According to r2SCAN, interstitial H in Ca6Cu22Ga in Fm-3m has a difference in total cell magnetic moment (with minus without one interstitial H atom) of 0.00 μ_B.
According to MS2, H_{i} in InMg5Sb4 in P-3m1, No. 164 has a difference in total cell magnetic moment (with minus without one interstitial H atom) of 0.00 μ_B.